First-principles data

Crystal & System & Theory & Remark & Mean Bader charge of Si [e] & Mean Bader charge of Zr [e] & Mean Bader charge of Ti [e] & Mean Bader charge of O [e] \\
\hline
ZrO$_{2}$ (polar orthorhombic, No. 29) doped with Si and Ti on 3.12% and 3.12% of the cation sites respectively & fully relaxed, single Zr$_{30}$SiTiO$_{64}$ SQS & r2SCAN+rVV10 & the polar phase is strongly distorted & 3.30 & 2.69 & 2.36 & -1.35 \\